{"compound": "CuSiBiS", "space_group": "R3m", "method": "DFT (PBEsol)", "formation energy [eV/atom]": 0.0}
{"compound": "CsSnAlF6", "space_group": "P1", "method": "DFT (PBEsol)", "lattice constant a [Å]": 5.517, "lattice constant b [Å]": 5.574, "lattice constant c [Å]": 5.850, "density [g/cm³]": 4.115, "mean distance to the nearest neighbour [Å]": 1.992}
{"compound": "KTlCd2F4Cl2", "space_group": "I4mm", "system": "external pressure of 1 GPa", "method": "DFT (PBEsol)", "remark": "without LO-TO splitting", "highest zone-center phonon frequency [cm-1]": 431}
{"compound": "SrLaSi2", "space_group": "Cmcm", "method": "DFT (PBEsol)", "phonon-limited resistivity at 300 K [μΩ cm]": 41}
{"compound": "Cu2GaAsSe4", "space_group": "I-42m", "method": "DFT (PBEsol)", "remark": "doubtful: the cell is unstable against strain in DFT", "elastic constant C11 [GPa]": 82.12, "elastic constant C12 [GPa]": 63.26, "elastic constant C13 [GPa]": 58.32, "elastic constant C33 [GPa]": 79.24, "elastic constant C44 [GPa]": -7.56}
{"compound": "AgCu5", "space_group": "P4/mmm", "system": "at 5 GPa", "method": "HSE06 hybrid DFT", "lowest optical phonon at the zone centre (negative if imaginary) [cm⁻¹]": 78.77}
{"compound": "Hf4Nb4Ni3Pd", "space_group": "I4mm", "method": "SevenNet-0 (machine-learned potential)", "volume [Å³/atom]": 17}
{"compound": "ScC2", "space_group": "P6/mmm", "method": "HSE03", "calculated band gap [eV]": 0.0}
{"compound": "ordered ScIn0.5Ga0.5O3", "space_group": "P-3m1", "method": "MACE-MPA-0 (machine-learned potential)", "bulk modulus [GPa]": 148}
{"compound": "MgAuZn2Se4", "space_group": "I-42m", "system": "+2.4% biaxial strain parallel to (001)", "method": "BLYP", "volume [Å³/atom]": 27}
{"compound": "Hf2ZrRuN4", "space_group": "P-6m2", "method": "r2SCAN+D3(BJ)-ATM+SOC", "density of states within about 0.2 eV of the Fermi level [states/eV per atom]": 0.514}
{"compound": "Bi2TlO4F", "space_group": "C2/m", "system": "in the unit cell of Bi2InO4F", "method": "r2SCAN meta-GGA", "mean distance to the nearest neighbour [Å]": 2.292, "mean distance from the Tl site to its 6 nearest neighbours [Å]": 2.274}
{"compound": "Pb3SnTe4", "space_group": "R-3m", "method": "BEEF-vdW", "remark": "doubtful", "mean electron effective mass [m_e]": 0.14}
{"compound": "Cs2SrCd2S4", "space_group": "C2/m", "method": "HSE06 hybrid DFT", "calculated smallest direct gap [eV]": 2.934}
{"compound": "Ta2Hf2Ru", "space_group": "I4/mmm", "method": "HSE06 hybrid DFT", "density of states within about 0.2 eV of the Fermi level [states/eV per atom]": 0.898}
{"compound": "Ba2SrH3O3Br3", "space_group": "R3", "system": "+2% uniaxial strain along [11-20]", "method": "r2SCAN meta-GGA", "volume [Å³/atom]": 21}